monoclinic WMoGe<sub>2</sub>Si<sub>2</sub> in C2/m, -1.5% biaxial strain parallel to (010) by GGA-PBEsol → computed band gap 0.00 eV
rhombohedral Li<sub>5</sub>F<sub>3</sub>Cl<sub>2</sub> in R-3m, at a pressure of 6 GPa by HSE → computed band gap 6.41 eV